Computed values

Within HSE06-D3(BJ)//r2SCAN+rVV10, the etch step (*O)SiF3 + CHF3(g) → *OCHF2 + SiF4(g) (CHF3 breaking the last Si-O back bond; once the site has reacted with 2 HF) on a-SiO2 with 4.1 F atoms/nm² (Si site with initial Si-F bond lengths of 1.56, 1.57 and 1.57 Å and Si-O of 1.60 Å, cleavage of the 1.60 Å bond, 1.45 nm² surface cell) (remark: not checked against measurements; one patch of a glass that a learned potential made; one site of one small amorphous model; the surface is metastable, as it has a lower form) is found to have a binding energy of the reactant to the surface (negative if bound) of -0.25 eV, an E_rxn (non-interacting products minus non-interacting reactants) of 0.15 eV, a rxn energy (sep. reactants → sep. products, best site found) of 0.03 eV and a relative energy of the adsorbed product state (separated reactants = 0) of -0.12 eV.